DFT results

amorphous InGaZnO4 with one O atom replaced by F (EF at the CBM, chemical potentials referenced to ½F2 and ½O2) was studied in DFT-HSE06 (remark: a learned potential made the glass; not checked against measurements; some sites trap no further electrons; some of its traps are shallow in r2SCAN, and may ionise in a larger cell), where its standard deviation of the formation energy over sites, charge state -1 equals 0.72 eV.